Computed values

MgHg2Cd3S3Te3 (P31m, no. 157) was studied in PBEsol, where its transverse speed of sound in a polycrystal equals 1.513 km/s and its elastic Debye temperature equals 165.0 K.
Within N12, KNa4CuO2Se (P4/mmm, no. 123) (+3% uniaxial deformation along [001]) is found to have a volume of 21 Å³ per atom.
Ca2MgNBi (P4/mmm) (on the lattice of Ca2MgNSb) was studied in WC, where its lowest optical phonon at the zone centre (negative if imaginary) equals 88.62 cm⁻¹.
Li2MgZnBi2 (P-4m2, no. 115) was studied in LC-ωPBE, where its calculated band gap equals 4.3 eV.
Within vdW-DF-C09, HfIn2 (P4/mmm, no. 123) is found to have a volume of 23 Å³ per atom.
NbWSe4 (P2/m, no. 10) was studied in r²SCAN+rVV10, where its density of states within about 0.2 eV of the Fermi level equals 0.473 states/eV per atom, its shear modulus (Hill average) equals 29.21 GPa, its Young's modulus (Hill average) equals 71.79 GPa and its Poisson's ratio (Hill average) equals 0.229.
Within HSE06, CaIrO3-type MgSiO3 is found to have a lattice constant a of 2.679 Å, a lattice constant b of 9.085 Å, a lattice constant c of 6.646 Å, a density of 4.122 g/cm³, a mean distance to the nearest neighbour of 1.839 Å and a mean distance from Si to its 6 nearest neighbours of 1.795 Å. Experimentally, MgSiO3 (phase not stated) has a density of 3.18 g/cm³ (given as specific gravity).
Within PBEsol, AgBiW2O8 (P-1, no. 2) is found to have a density of 8.319 g/cm³, a mean distance to the nearest neighbour of 1.902 Å, a lattice constant a of 5.103 Å, a lattice constant b of 5.934 Å, a lattice constant c of 6.303 Å and a mean distance from the Ag site to its 2 nearest neighbours of 2.076 Å.
Within PBEsol, Mg2SbN3 (Cmc21) (on the lattice of Mg2AsN3) is found to have a calculated smallest direct gap of 1.790 eV.
Within SCAN+rVV10, In3Te4 (R-3m, no. 166) is found to have a volume of 31 Å³ per atom.
CdZnSSe (P-6m2) was studied in PET-MAD-S 1.6 (machine-learned potential), where its formation energy equals -0.6 eV per atom.
Within HSE06, SrAl4O7 (C2/c, no. 15) (-1% equibiaxial strain in (001)) is found to have a calculated smallest direct gap of 5.658 eV. As measured, SrAl4O7 (C2/c) has an optical gap of 5.11 eV (powder, doped with 15% Dy3+, combustion synthesis, UV absorption).